| formula | symmetry | system | theory | net moment [μB per atom] |
|---|---|---|---|---|
| Fe2Ag3Na11O9 | P3, #143 | - | PBE+U | 0.40 |
| Mn2PBr | P3m1, #156 | lattice parameters set to Mn2PI values | LDA | 0.05 |
| Re2GaCsO6 | P4/mmm, #123 | - | GGA-PBE | 0.02 |
| caesium nickel chloride | P63/mmc, #194 | ε = +2.4% along [0001], all other strain components zero | vdW-DF-cx | 0.40 |